DFT results

crystal  symmetry  system  functional  remark  result
Ga4AlSb5  Cm  neutral Sb vacancy (site 5 of 5), 30-atom cell  LDA  doubtful  net spin moment of the cell 0.001 μB; largest spin moment on one atom 0.000 μB
ScAl2N3  P-3m1  neutral H interstitial, 36-atom cell  r2SCAN  doubtful  net spin moment of the cell 1 μB
Mn₂Rb₃Cl₇  I4/mmm  neutral Cl vacancy (site 2 of 3), 24-atom cell  PBE  -  net spin moment of the cell 19.07 μB; largest spin moment on one atom 4.222 μB
Al₄SrO₇  C2/c  neutral Al vacancy (site 2 of 2), 24-atom cell  r2SCAN  -  net spin moment of the cell 3 μB; largest spin moment on one atom 0.699 μB